First-principles data

formula & symmetry & functional & formation energy [eV atom⁻¹] \\
\hline
NaLi3WO5 & P-1 & r²SCAN & -2.3 \\
Th5N4H8 & No. 2 & r²SCAN & -1.2 \\
TaTe4S2 & No. 1 & r2SCAN+rVV10 & -0.5 \\
GeMo2O8 & No. 58 & HSE06 & -1.8 \\